Computed values

Within transition-state theory on r²SCAN+rVV10, the reaction [CH3O3S]* + Hf(NMe2)4 → NMe2* + [CH3O3S]Hf(NMe2)3 (Hf(NMe2)4 = tetrakis(dimethylamido)hafnium) at a full inhibitor layer of methanesulfonic acid (bound by MeSO3H + NH2* → CH3SO3* + NH3; 3.4 per nm²) on a-Si3N4 with 4.3 NH2/nm² and 4.3 NH/nm² (10 Pa gas pressure, 1.16 nm² cell) (remark: not checked against measurements; a higher saddle may lie on the way; an unconfirmed saddle; its edge-sharing tetrahedra may be unusually reactive; one patch of a glass that a learned potential made; the slab has a lower form; with estimated vibrations) is found to have a log10 of the net rate per site in s⁻¹, ignoring competing reactions (150 °C) of -40.9, a log10 of the net rate per site in s⁻¹, ignoring competing reactions (250 °C) of -34.4 and a log10 of the net rate per site in s⁻¹, ignoring competing reactions (350 °C) of -29.9.
atomic nitrogen incorporated interstitially just below the Al-terminated (001) facet of θ-CuAl2 (N adlayer at 5.5 at./nm² (4 at./cell), most weakly held atom buried at its energetically preferred site no more than 2.15 Å down, rest of the layer still on the surface) was studied in rev-vdW-DF2 (remark: a whole plane shifted sideways, so it may depend on the slab's size), where its vibrational frequency of N in the fixed host (lowest of three modes) equals 489 cm⁻¹, its vibrational frequency of N in the fixed host (middle of three modes) equals 533 cm⁻¹ and its vibrational frequency of N in the fixed host (highest of three modes) equals 580 cm⁻¹.
Within LDA on r²SCAN+rVV10 geometries, a free-standing β-Ga2O3 (001) slab (C2/m phase) with 6 cation layers (indexing cell 12.2 × 3.0 × 5.8 Å, surface cell 2×1, H2O coverage per face: 5 per 37 Å²) (remark: not checked against measurements) is found to have an energy relative to the bulk β (C2/m) phase and free H2O at 0 K of -345.8 meV per cation.
Within HSE06 on r²SCAN+rVV10 geometries, an unsupported (100) nanosheet comprising 6 cationic layers of m-ZrO2 (P21/c) (double-sided H2O adsorption, 2 per side per 28 Å² cell) (remark: this method missed its lab check; sensitive to the arrangement of H; the k-mesh can miss a band edge) is found to have an ionisation energy (from the bulk band edge, mean of both faces) of 7.54 eV.
Within r²SCAN+rVV10, the reaction O-H* + Ru(dmbd)(CO)3 → O-Ru(CO)3(dmbd·H)* (Ru(dmbd)(CO)3 = tricarbonyl(2,3-dimethylbutadiene)ruthenium) on model SiOCH: methylated a-SiO2, 2.8 Si-CH3 nm⁻², 1.4 OH nm⁻² (supercell area of 1.45 nm²) (remark: one patch of a glass that a learned potential made; the slab may have a lower form) is found to have a Bader charge of the reacting O atom at the transition state of -1.54 e, a Bader charge of the reacting H atom at the transition state of 0.25 e, a Bader charge of the reacting Ru atom at the transition state of 0.96 e and a Bader charge of the reacting C atom at the transition state of -0.20 e.
A C atom (in C2H6N; bonded to 3 H and N; one of 2 alike) of reacted Sn(NMe2)4 (split into C6H18N3Sn (on Ru) and C2H6N (on Ru)) on clean Ru(0001) (adsorption density 0.99 nm⁻²) was studied in RPBE ΔSCF on r²SCAN+rVV10 geometries (remark: its lab check passed, but had no case like this; other products may be lower), where its core-level C 1s binding energy (from the Fermi level, calibrated to one measured line) equals 285.18 eV.
Within r²SCAN+rVV10, a C atom (in C5H5Mg; bonded to H, 2 C and Mg; one of 3 alike) of reacted MgCp2 (split into C5H5Mg (on O and Zn) and C5H5 (on In)) on clean amorphous InGaZnO4 surface (adsorption density 0.86 nm⁻²) (remark: one small patch, and a learned potential made the glass; other products may be lower) is found to have a bond length C-H of 1.08 Å, a shortest bond length C-C of 1.40 Å, a longest bond length C-C of 1.43 Å, a bond length C-Mg of 2.32 Å and a height above the adsorbate-free surface's top heavy atom of 1.8 Å.
A B atom (bonded to 3 Cl, and to O of the surface) of intact adsorbed BCl3 on HfO2 (amorphous, 6.7 surface OH per nm²) (adsorption density 0.84 nm⁻²) was studied in HSE06 ΔSCF on r²SCAN+rVV10 geometries (remark: not checked against measurements; one small patch, and a learned potential made the glass; a bond of the surface opens), where its core-level B 1s binding-energy shift (relative to B bonded to 3 Cl in gaseous BCl3) equals -2.60 eV.